Calculations on the surface reaction CCHCHCHC(ads) → CHCHCHC(ads) + C(ads) on nitrogen-covered Rh(111) (4.0 N atoms/nm²) (1.01 nm² cell) with RPBE//rev-vdW-DF2 yield an Ea from the adsorbed reactant of 1.98 eV and a change in transition-state energy from the clean surface, with both energies relative to the gas of 0.65 eV. Calculations on an O atom (bonded to 4 In; 3.57 Å from the defect) at interstitial H (charge -1; as H on metal; nearest metals In at 1.9 Å, In at 2.0 Å, In at 2.9 Å, In at 3.0 Å and In at 3.2 Å) in non-crystalline In2O3 with r2SCAN meta-GGA (remark: such values missed their lab check; a learned potential made the glass; usually not the lowest form at this charge) yield a ¹⁷O quadrupole coupling C_Q (eQV_zz/h) of 2.78 MHz and an EFG asymmetry parameter η of 0.22. Calculations on D022 Ni3V (I4/mmm, no. 139) with r²SCAN + Boltzmann transport with electron-phonon scattering (remark: this method missed its lab check) yield an electron-phonon resistivity at 295 K along [100] of 13.7 μΩ cm, an electrical resistivity due to phonon scattering at 295 K, current along c of 12.7 μΩ cm, a resistivity due to phonon scattering at T = 295 K (1/σ_avg, with σ averaged over directions) of 13.4 μΩ cm and a λ_mfp at 295 K, from ρλ/ρe-ph of 9.00 nm. With scalar-relativistic r²SCAN, we obtain for an isolated pair of neutral C and W atoms (lowest electronic state found) an energy spacing of the two most stable electronic configurations identified at an interatomic distance of 0.5 Å of 0.67 eV, an energy spacing of the two most stable electronic configurations identified at an interatomic distance of 0.6 Å of 0.12 eV, an energy spacing of the two most stable electronic configurations identified at an interatomic distance of 0.7 Å of 0.69 eV, an energy spacing of the two most stable electronic configurations identified at an interatomic distance of 0.8 Å of 0.08 eV, an energy spacing of the two most stable electronic configurations identified at an interatomic distance of 1 Å of 0.32 eV and an energy spacing of the two most stable electronic configurations identified at an interatomic distance of 1.1 Å of 0.20 eV. Calculations on the reaction O-H* + SiHCl3 → O-SiHCl2* + HCl on methylated amorphous SiO2 with 2.8 Si-CH3/nm² and 1.4 OH/nm² (model of SiOCH) (1.45 nm² cell, gas at 10 Pa) with transition-state theory on r²SCAN+rVV10 (remark: not checked against measurements; one patch of a glass that a learned potential made; the slab may have a lower form) yield an Arrhenius activation energy for product desorption into the gas phase at 250 °C of 0.15 eV, a log10 of the pre-exponential of the product desorption step in s⁻¹ at 250 °C of 14.0 and a decadic logarithm of the rate constant for release of the gaseous product from the surface in s⁻¹ at 250 °C of 12.6. Calculations on EtOH adsorbed on Si(111), with one H on each top Si atom (coverage 0.87 per nm², intact) with RPBE-D3//r²SCAN+rVV10 (remark: not checked against measurements) yield a ΔE_ads (negative means binding) of -0.21 eV. Calculations on L12 Pt3Ga (Pm-3m) (r2SCAN structure) with HSE06 + Boltzmann transport with a constant relaxation time (remark: the same calculation in r2SCAN missed its lab check on Hall coefficients for a constant mean free path; the lattice has imaginary phonons at 295 K in one or more functionals) yield a normal Hall coefficient at 295 K (low field, negative for n-type conduction) of 1.10 ×10⁻¹⁰ m³/C. With transition-state theory on RPBE//r²SCAN+rVV10, we obtain for the ligand transfer F* + HCl → Cl* + HF, which hands Cl to a top Zr atom (originally bonded to 6 F) on ZrF4 (β polymorph), (100) surface (1.54 nm² cell) (remark: r2SCAN+rVV10 missed its lab check on barriers; a barrierless path may exist; the products lie above the transition state) a log10 of the pseudo-first-order rate constant in s⁻¹ per free site, from the gas at 1 Torr and 150 °C of -4.2, a log10 of the pseudo-first-order rate constant in s⁻¹ per free site, from the gas at 1 Torr and 250 °C of -3.0 and a log10 of the pseudo-first-order rate constant in s⁻¹ per free site, from the gas at 1 Torr and 350 °C of -2.1. With r²SCAN with HSE06 band edges, we obtain for substitutional germanium on the tantalum site in B-O5Ta2 (C2/c, no. 15) (in the growth that favours it most, with chemical potentials relative to the elements of -3.25 eV for Ge and -8.07 eV for Ta) (remark: not checked against measurements) a formation energy in the +1 charge state with the Fermi level at the valence band maximum of 1.89 eV, a formation energy in the 0 charge state with the Fermi level at the valence band maximum of 2.44 eV, a formation energy in the -1 charge state with the Fermi level at the valence band maximum of 3.48 eV, a formation energy in the -3 charge state with the Fermi level at the valence band maximum of 12.30 eV and an E_form (EF at midgap) of 1.11 eV. Calculations on Cu2P2Zr (P-3m1, no. 164) (r2SCAN structure) with r2SCAN meta-GGA yield an average Fermi velocity of 6.40 ×10⁵ m/s. Calculations on an O atom (bonded to 2 In and 1 Ga; 3.98 Å from the defect) at an O vacancy (charge +2; the missing O was bonded to 1 In, 1 Ga and 1 Zn; nearest metals In at 2.4 Å, Zn at 2.5 Å, Ga at 3.0 Å, Ga at 3.4 Å and Zn at 3.8 Å) in amorphous InGaZnO4 with a low mass density of 4.75 g cm⁻³ with r2SCAN meta-GGA (remark: such values missed their lab check; a learned potential made the glass; includes a lasting rearrangement of the glass) yield a ¹⁷O quadrupole coupling C_Q (eQV_zz/h) of 4.79 MHz and an EFG asymmetry parameter η of 0.28. With TASK, we obtain for oxygen vacancy near the a-HfO2/a-In3GaZn2O8 interface (1.7 Å into the amorphous In3GaZn2O8 from interface 1, at a site bonded to 1 Ga + 2 In + 1 Zn) (remark: one site in one model; a nearby site is lower; a lower state of another sort isn't counted; a lower structure may be missing; the same calculation in HSE06 missed its lab check) a U_eff = E(q+1) + E(q−1) − 2E(q) at q = +1 of -0.91 eV. Calculations on the reaction O-H* + Ti(NMe2)4 → O-Ti(NMe2)3* + HNMe2 (Ti(NMe2)4 = tetrakis(dimethylamido)titanium) on OH-terminated amorphous HfO2 (6.7 OH nm⁻²) (1.19 nm² cell, gas at 10 Pa) with transition-state theory on ωB97M-V//r²SCAN+rVV10 (remark: r2SCAN+rVV10 missed its lab check on sticking probabilities; includes a rearrangement of the surface; one patch of a glass that a learned potential made; other bonds change too) yield a log₁₀ of the net reaction rate per surface site (s⁻¹) at 150 °C, side reactions ignored of 4.2, a log₁₀ of the net reaction rate per surface site (s⁻¹) at 250 °C, side reactions ignored of 4.2, a log₁₀ of the net reaction rate per surface site (s⁻¹) at 350 °C, side reactions ignored of 4.1 and a log₁₀ of the net reaction rate per surface site (s⁻¹) at 450 °C, side reactions ignored of 3.9. With DFT-LDA, we obtain for NaCl-type GaN with 25% Ca and 12.5% Ta substitution on the cation sublattice (stress-free, one quasi-random Ga30Ca12Ta6N48 cell) (remark: not checked against measurements) an a of 4.473 Å. With HSE06 hybrid DFT, we obtain for a vacancy–germanium defect pair (V_N–Ge_Si) in β-N4Si3 (charge -2, spin 1/2, on the N site with 3 Si at a mean 1.74 Å, about Cs symmetry, nucleus: N with 2 Si at 1.69 to 1.72 Å and 1 Ge at 2.01 Å, 2.01 Å from the atom with the most spin) an a_iso(¹⁴N) of -4.12 MHz, an axial part b of the ¹⁴N hyperfine interaction (A∥ = a_iso + 2b) of -0.27 MHz, a CQ(¹⁴N) of -2.97 MHz, an EFG asymmetry parameter η of 0.67, a net unpaired spin inside the atomic Voronoi polyhedron of -0.006 electrons and a s-projected spin magnetization within the atom's PAW sphere of -0.001 electrons. With r²SCAN+rVV10, we obtain for the etch step F(g) → F (on its neighbour Si), with the surface's Si-Si parted (the first reaction of F• near the Ge-Si dimer bond of (*Ge)2(*SiF)GeF) on F-terminated Si0.5Ge0.5(100)-(2×1) surface with one F per dimer atom (1.22 nm² cell) (remark: its electronic state is in doubt; one random arrangement of the alloy; the etchant has already bound at the start; the saddle may be that of another motion) a r(Si-F) at the TS, bond formed of 2.15 Å and a lower bound on the barrier's imaginary frequency along the reaction coordinate at the transition state of 191 cm⁻¹.